Simulation summary

## amorphous InGaZnO4, Zn atom (neighbours O at 1.92, 1.96 and 1.97 Å; nearest metal Ga at 2.94 Å; 1.75 Å from the defect) with the most spin in its sphere at an O vacancy (charge +1; the missing O was bonded to 3 In and 1 Zn; nearest metals Zn at 1.8 Å, In at 2.2 Å, In at 2.4 Å, In at 2.5 Å and Zn at 3.0 Å)
HSE06 on r2SCAN geometries results
remark: a learned potential made the glass; this form is never the stable one in HSE06
s-channel spin population in the atom's projector augmented-wave sphere: 0.069 electrons
p-electron spin moment of the atom within its PAW sphere: 0.057 electrons
local d spin magnetization in the PAW sphere: 0.002 electrons

## amorphous oxide of In and Zn in the atomic ratio 1:2, Zn atom (neighbours O at 1.93, 1.94, 2.07 and 2.08 Å; H at 1.79 Å; nearest metal Zn at 2.99 Å; 1.79 Å from the defect) at interstitial H (charge 0; as H on metal; nearest metals Zn at 1.8 Å, Zn at 2.0 Å, In at 2.2 Å, Zn at 3.1 Å and Zn at 3.1 Å)
LAK on r2SCAN geometries results
remark: a learned potential made the glass; the structure isn't a minimum in HSE06; this form is never the stable one in HSE06
s-channel spin population in the atom's projector augmented-wave sphere: -0.012 electrons
p-electron spin moment of the atom within its PAW sphere: -0.004 electrons
local d spin magnetization in the PAW sphere: 0.079 electrons